Calculated properties

r²SCAN+rVV10 predicts that a surface Zn atom (bonded to 3 O, and to N of the adsorbate; 1.0 Å below the adsorbate-free surface's top heavy atom) beside intact adsorbed SiMe2(NMe2)2 on a-InGaZnO4 (6.9 OH/nm²) (θ = 0.86 nm⁻²) (remark: one small patch, and a learned potential made the glass; the surface is metastable, as it has a lower form; a bond of the surface opens) has a shortest bond length Zn-O of 1.91 Å, a longest bond length Zn-O of 1.98 Å and a bond length Zn-N (to the adsorbate) of 2.13 Å.